Simulation summary

[rev-vdW-DF2] Al(C2H5)2Cl on Al-terminated NiAl(100) (remark: some starts fell apart, so it may be short-lived): zero-point energy change on adsorption = -0.01 eV, net Bader charge on the adsorbate = -1.32 e, work function change on adsorption (one adsorbate per 1.0 nm²) = -0.26 eV, highest harmonic wavenumber of the adsorbate = 2987 cm-1
[rev-vdW-DF2] Al(MeCp)I2 adsorbed on Al-terminated D023-ZrAl3(110) (remark: some starts fell apart, so it may be short-lived): zero-point energy change on adsorption = -0.03 eV, net Bader charge on the adsorbate = -1.19 e, work function change on adsorption (one adsorbate per 1.47 nm²) = -0.17 eV, highest harmonic wavenumber of the adsorbate = 3128 cm-1
[rev-vdW-DF2] SiBr3N(CH3)2 bound to the Si-terminated (210) face of HfSi (unit cell with b < c < a): zero-point energy change on adsorption = 0 eV, net Bader charge on the adsorbate = -0.13 e, work function change on adsorption (one adsorbate per 1.07 nm²) = -0.54 eV, highest harmonic wavenumber of the adsorbate = 3033 cm-1